First-principles data

compound & space group & system & theory & result \\
\hline
C$_{11}$H$_{6}$As$_{2}$Fe$_{3}$O$_{9}$ & Cmc2$_{1}$ & 57Fe Mössbauer spectroscopy & r2SCAN+rVV10 & mean isomer shift against α-iron -0.22 mm/s \\
Cs3PtH5 & P4/mbm & - & r²SCAN & electron mass (in the ab plane) 0.98 m_e; electron mass (along c) 0.69 m_e \\
ThPuP2 & R-3m & - & r²SCAN & interband ε2 (0.5 eV) 13; interband ε2 (0.75 eV) 46; interband ε2 (1 eV) 40; interband ε2 (1.25 eV) 19; interband ε2 (1.5 eV) 12; interband ε2 (2 eV) 6.6 \\
Na2Ni3Se4 & Fmmm & - & r²SCAN & mean Bader charge (Na) 0.87 e; mean Bader charge (Ni) 0.27 e; mean Bader charge (Se) -0.64 e \\
Ni$_{4}$Pt$_{2}$Ga & P1 & - & r²SCAN & computed band gap 0.00 eV \\
scandium zirconate (Sc$_{4}$Zr$_{3}$O$_{12}$) & P1 & - & r²SCAN & electrons per atom (filled shells, Sc 3d) 1.2; band centre from the valence band top (filled shells, Sc 3d) -2.44 eV; electrons per atom (filled shells, Zr 4d) 1.7; band centre from the valence band top (filled shells, Zr 4d) -3.06 eV; electrons per atom (filled shells, O 2p) 5.0; band centre from the valence band top (filled shells, O 2p) -1.99 eV \\
SnGe$_{3}$ & P-4m2 & - & r²SCAN & colour CIELAB (L*) 71; colour CIELAB (a*) 2; colour CIELAB (b*) -3; colour CIELAB (C*) 3 \\
SrVO3 & P4/mbm & - & r2SCAN+U & largest spin moment within a sphere 0.74 μB; best other order less best altermagnet -68 meV per magnetic atom \\
tetragonal Sr$_{2}$ZnMoO$_{6}$ & - & - & r²SCAN & mean Bader basin volume (Sr) 15.8 Å³; mean Bader basin volume (Zn) 8.3 Å³; mean Bader basin volume (Mo) 8.2 Å³; mean Bader basin volume (O) 12.6 Å³ \\
SrGa$_{2}$Te$_{2}$Se$_{2}$ & Cccm & - & HSE & computed least direct gap 1.89 eV; computed band gap with spin-orbit coupling 1.72 eV; computed least direct gap with spin-orbit coupling 1.85 eV \\
YPd$_{7}$Sn$_{2}$ & I4/mmm & - & r²SCAN & interband ε2 (3 eV) 13; interband ε2 (5 eV) 6.2 \\
Sr$_{3}$Pd$_{6}$Sb$_{5}$ & Pmmn & - & r²SCAN & electrons per atom (filled shells, Pd 4d) 9.4; band centre from the Fermi level (filled shells, Pd 4d) -3.11 eV; electrons per atom (filled shells, Sb 5s) 1.7; band centre from the Fermi level (filled shells, Sb 5s) -9.69 eV; electrons per atom (filled shells, Sb 5p) 3.8; band centre from the Fermi level (filled shells, Sb 5p) -3.10 eV \\